DFT results

* calcium metagermanate wollastonite (P1̄), Fe substitutional on Ge (FeGe) (site 3 of 3), 1 in 6: HSE calculated largest eigenvalue gap in the neighborhood of the Fermi level 2.545 eV, calculated gap between the highest occupied and lowest unoccupied levels 2.545 eV, total magnetic moment per cell 4 μB, largest local spin magnetic moment μ_spin 3.118 μB
* cesium calcium iodide (R3̄c): r²SCAN+D3(BJ)-ATM calculated largest eigenvalue gap in the neighborhood of the Fermi level 4.373 eV, calculated gap between the highest occupied and lowest unoccupied levels 4.373 eV